## C₂₈H₁₄Cl₂N₄ (P-1)
PBEsol+D3 results
theoretical band gap: 0.15 eV

## Y₄Co₂Sn₅ (C2/m), (010) in-plane biaxial strain of -1%
DFT-HSE06 results
theoretical band gap: 0.00 eV